Simulation summary

compound, symmetry, method, film's extinction coefficient k at 193 nm, film's refractive index n at 193 nm
Au3Ba2, "Cmcm, no. 63", "r²SCAN, with independent particles", 1.44, 1.05
Mg14GaBi, P-6m2, "r²SCAN, with independent particles", 1.58, 0.16